Simulation summary

According to r2SCAN+D3(BJ), C₇H₆N₄S₃ (P1̄, No. 2) (remark: doubtful: the cell isn't fully relaxed) has a formation enthalpy of 0.07 eV atom⁻¹.
At the DFT (PBEsol) level, BaScSiF (P4/nmm, No. 129) shows a compression modulus of 44 GPa.
According to rSCAN, VPt₈ (I4/mmm, No. 139) has an electronic density of states near the Fermi level (within about 0.2 eV) of 1.001 states/eV per atom.
At the HSE03 level, Co₃Pt₄Cu (P4/mmm, No. 123) shows a magnetization M of 1.00 μB/atom.
According to HSE06+D3(BJ), carbon oxysulfide (R3m, No. 160) has an average volume per atom of 21.6 Å3/atom.
According to RPA@r2SCAN, TiNb₃C₄ (Pmm2, No. 25) has a formation enthalpy of -0.30 eV atom⁻¹.
At the r2SCAN meta-GGA level, LiNbCoAl (P4/nmm, No. 129) shows a ρ_calc of 5.722 g/cm^3 and a mean distance to the closest neighbouring atom of 2.566 Å.
At the DFT (PBEsol) level, AlB2-type plutonium diboride (+3% strain along the [0001] axis, no transverse cell relaxation) (remark: not the ground state) shows an electronic density of states near the Fermi level (within about 0.2 eV) of 1.839 states/eV per atom, an average vF of 1.288 10⁵ m/s, a spin polarisation in the vicinity of the Fermi level of 72.35 %, a largest on-site spin moment of 3.759 μ_B, a strain energy of 10.76 meV/atom and a uniaxial tensile stress (negative in compression) of 9.753 GPa.